DFT results

Task: estimate the DFT-r2SCAN result for Ca2Au2Pb (space group P4/mbm) (+2% uniaxial strain along [110], other dimensions held) (remark: doubtful).
Answer: energy difference ΔE with respect to the unstrained lattice 2.685 meV/atom

Q: What does GFN1-xTB (tight binding) give for Si3GeSn2 (space group Imm2) (+1.6% uniaxial strain along [001])?
A: The energy difference ΔE with respect to the unstrained lattice is 1.375 meV/atom and the longitudinal stress in uniaxial tension (+) or compression (−) is 0.788 GPa.

Task: estimate the PET-OMAD-S (machine-learned potential) result for a freestanding sheet of gallium monosulfide (uniaxial ΔL/L0 = +1.5% along the in-plane direction orthogonal to a shortest lattice vector).
Answer: energy difference ΔE with respect to the unstrained lattice 1.560 meV/atom and uniaxial stress as force per unit width (positive for tension) 1.160 N/m

Q: What does PET-OMat-S+D3(BJ) (machine-learned potential) give for In2GaAl3P2N4 (space group P1) (+1.2% biaxial strain in the (001) plane)?
A: The energy difference ΔE with respect to the unstrained lattice is 2.947 meV/atom and the half-trace of the in-plane stress tensor (compression negative) is 2.724 GPa.

Task: estimate the DFT-r2SCAN result for In1 O4 Sc1 Zn1 (space group R3m) (+2.25% (11-20) biaxial strain, out-of-plane dimension fixed) (remark: doubtful: two programs disagree under PBEsol).
Answer: energy difference ΔE with respect to the unstrained lattice 12.48 meV/atom

Q: What does DFT (LDA) give for Cd1 O2 Zn1 (space group P-4m2) ([100] axis strained uniaxially by +1.5%)?
A: The energy difference ΔE with respect to the unstrained lattice is 0.696 meV/atom and the longitudinal stress in uniaxial tension (+) or compression (−) is 1.170 GPa.

Q: What does SevenNet-0 (machine-learned potential) give for O8 Si3 Sn1 (space group Cmmm) (sheared by +1.12% between the [010] and [001] axes)?
A: The energy difference ΔE with respect to the unstrained lattice is 0.374 meV/atom and the σ_shear is 1.178 GPa.

Q: What does DFT (LDA) give for hexagonal indium(III) nitride (under biaxial strain of -3% in the (10-10) plane)?
A: The energy difference ΔE with respect to the unstrained lattice is 19.87 meV/atom and the half-trace of the in-plane stress tensor (compression negative) is -7.061 GPa.

Q: What does DFT-PBEsol give for titania (space group Fd-3m) (under biaxial strain of -2.4% in the (001) plane)?
A: The energy difference ΔE with respect to the unstrained lattice is 5.591 meV/atom and the half-trace of the in-plane stress tensor (compression negative) is -1.483 GPa.

Task: estimate the GFN1-xTB (tight binding) result for C1 N1 Ti2 (space group Pmmn) ([100] axis strained by +1.6%, remaining dimensions unchanged).
Answer: energy difference ΔE with respect to the unstrained lattice 3.260 meV/atom and longitudinal stress in uniaxial tension (+) or compression (−) 6.346 GPa

Q: What does PET-MAD-S 1.6 (machine-learned potential) give for Cu2 Hg3 Pt3 (space group P4mm) (under biaxial strain of +1% in the (001) plane)?
A: The energy difference ΔE with respect to the unstrained lattice is 1.007 meV/atom and the half-trace of the in-plane stress tensor (compression negative) is 0.929 GPa.

Task: estimate the DFT-r2SCAN result for NaLuS2 (space group R-3m) (+4.5% uniaxial strain along [1-100]).
Answer: energy difference ΔE with respect to the unstrained lattice 13.98 meV/atom and longitudinal stress in uniaxial tension (+) or compression (−) 4.662 GPa

Q: What does PET-OMAD-S (machine-learned potential) give for K2 Nb1 O6 Ta1 (space group Pmm2) (sheared by +3.6% between the [001] and [100] axes) (remark: doubtful: the cells may differ in a second way, such as a distortion that only some of them made, so their differences needn't come from the stated change)?
A: The energy difference ΔE with respect to the unstrained lattice is 3.975 meV/atom and the σ_shear is 3.077 GPa.

Q: What does SevenNet-l3i5 (machine-learned potential) give for Al2 As4 Ga3 Sb1 (space group R3m) (under biaxial strain of +0.8% in the (0001) plane)?
A: The energy difference ΔE with respect to the unstrained lattice is 1.158 meV/atom and the half-trace of the in-plane stress tensor (compression negative) is 0.918 GPa.

Task: estimate the DFT-r2SCAN result for ZrS2 (space group P-3m1) (-0.75% biaxial strain in the (0001) plane) (remark: doubtful: it includes the strain energy of another functional's geometry).
Answer: energy difference ΔE with respect to the unstrained lattice 7.475 meV/atom

Q: What does DFT-r2SCAN give for Al1 Ga5 Sb6 (space group P3m1) (under biaxial strain of -1.5% in the (11-20) plane)?
A: The energy difference ΔE with respect to the unstrained lattice is 5.334 meV/atom and the half-trace of the in-plane stress tensor (compression negative) is -1.883 GPa.

Task: estimate the SevenNet-0 (machine-learned potential) result for Mn2 S1 Se1 (space group R-3m) (under biaxial strain of +4.5% in the (0001) plane).
Answer: energy difference ΔE with respect to the unstrained lattice 28.68 meV/atom and half-trace of the in-plane stress tensor (compression negative) 5.374 GPa

Task: estimate the DFT-PBE result for Al1 Ga1 O3 (space group Cm) ([100] axis strained by +4.5%, remaining dimensions unchanged).
Answer: energy difference ΔE with respect to the unstrained lattice 13.63 meV/atom and longitudinal stress in uniaxial tension (+) or compression (−) 9.344 GPa

Q: What does SevenNet-0 (machine-learned potential) give for Au1 Cu3 Sn4 (space group P2/m) (+1.6% (001) biaxial strain, out-of-plane dimension fixed)?
A: The energy difference ΔE with respect to the unstrained lattice is 5.441 meV/atom and the half-trace of the in-plane stress tensor (compression negative) is 2.497 GPa.

Q: What does Tersoff (force field) give for silicon dioxide (space group Ima2) (under biaxial strain of -3.6% in the (001) plane)?
A: The energy difference ΔE with respect to the unstrained lattice is 19.21 meV/atom and the half-trace of the in-plane stress tensor (compression negative) is -4.535 GPa.

Q: What does PBE+D3(BJ) give for Mo1 S3 Se1 W1 (space group P3m1) (sheared by +4.5% between the [1-100] and [11-20] axes)?
A: The energy difference ΔE with respect to the unstrained lattice is 10.18 meV/atom and the σ_shear is 4.029 GPa.

Q: What does DFT-PBE give for Ga1 In3 Se2 Te2 (space group F222) (under biaxial strain of -1.5% in the (010) plane)?
A: The energy difference ΔE with respect to the unstrained lattice is 2.348 meV/atom and the half-trace of the in-plane stress tensor (compression negative) is -0.823 GPa.

Q: What does PET-OMAD-S (machine-learned potential) give for C4 Nb1 Ta2 V1 (space group Pmm2) ([100] axis strained uniaxially by -0.75%)?
A: The energy difference ΔE with respect to the unstrained lattice is 0.685 meV/atom and the longitudinal stress in uniaxial tension (+) or compression (−) is -2.831 GPa.

Q: What does MACE-MPA-0 (machine-learned potential) give for AlB5N6 (space group Cm) (+2.4% biaxial strain in the (001) plane)?
A: The energy difference ΔE with respect to the unstrained lattice is 17.67 meV/atom and the half-trace of the in-plane stress tensor (compression negative) is 16.90 GPa.